Simulation summary

Task: estimate the r2SCAN+rVV10 result for Br4 Li1 Tl1 (P21/c).
Answer: mean atomic volume 29 Å^3/atom